Simulation summary

Within MACE-MPA-0 (machine-learned potential), neutral antisite Ta on the W sublattice in Ru<sub>6</sub>WTa (P4/mmm, tetragonal) (32-atom supercell, referenced to the pure elements) is found to have a defect formation energy of -0.63 eV.